Calculated properties

1. Sr4CoAu (P4/mmm): r2SCAN+rVV10 volume 36.7 Å³ per atom
2. HgSnBiP (I2_12_12_1): DFT-r2SCAN volume 31.1 Å³ per atom
3. GaAl4N2P3 (I-4m2), (001) plane strained biaxially by -0.8%: DFT-HSE06 calculated band gap 0.48 eV
4. CoGeSi (F-43m): DFT-r2SCAN formation energy -0.17 eV per atom
5. BaAu2Ge2 (I4/mmm): DFT-r2SCAN volume 22.9 Å³ per atom
6. Rh3AgGa2 (P2/m): SevenNet-l3i5 (machine-learned potential) bulk modulus 173 GPa
7. MgHfPtZn (F-43m): revTPSS density of states within about 0.2 eV of the Fermi level 0.443 states/eV per atom, mean Fermi velocity 4.269 10⁵ m/s
8. ZrTiAu (I4mm): DFT (LDA) (remark: without LO-TO splitting) highest zone-center phonon frequency 265 cm⁻¹